Calculated properties

We ran MGGAC on Ag2 S4 Si1 Sr1 (I222, no. 23) (remark: doubtful) and found that its CBM effective mass is 0.55 m0. When As3 Ga2 In3 P2 (R3m, no. 160) is calculated with r²SCAN, the CBM effective mass is 0.04 m0. We ran DFT-LDA on Au1 Ca2 O6 Sc1 (Fm-3m, no. 225) (remark: doubtful) and found that its CBM effective mass is 0.51 m0. When As1 F5 Rb2 (I4mm, no. 107) is calculated with r²SCAN (remark: doubtful), the CBM effective mass is 2.89 m0. When Cl6 Sr1 Zn2 (C2/m, no. 12) is calculated with GGA-PBEsol, the CBM effective mass is 0.51 m0. When La2 Nb1 O8 V1 (I-4m2, no. 119) is calculated with PBEsol+U, the CBM effective mass is 1.25 m0. When Al4 As2 Ge1 Se1 (I-42m, no. 121) is calculated with DFT-LDA, the CBM effective mass is 0.32 m0. When FeAlGa (Fdd2) is calculated with HSE (remark: doubtful), the CBM effective mass is 2.37 m0. When Cs2Rb2OIBr (I4mm) is calculated with r²SCAN, the CBM effective mass is 0.38 m0. We ran SCAN+rVV10 on Au1 O2 Y1 (R-3m, no. 166) and found that its CBM effective mass is 0.37 m0. When K4BrCl3 (Imm2) is calculated with r²SCAN, the CBM effective mass is 0.52 m0. We ran r²SCAN+D3(BJ) on Cl1 P1 Se1 (R3m, no. 160) and found that its CBM effective mass is 0.32 m0. We ran r²SCAN on Cd2 Te7 Zn5 (R3m, no. 160) and found that its CBM effective mass is 0.11 m0. We ran DFT-LDA on Be2 Hg1 Mg1 Te4 (P-42m, no. 111) (remark: doubtful) and found that its CBM effective mass is 0.12 m0. When Al3 Ga1 In1 Sb5 (Imm2, no. 44) is calculated with GGA-PBEsol, the CBM effective mass is 0.05 m0. When LiYPdSn (F-43m) is calculated with r²SCAN, the CBM effective mass is 0.53 m0.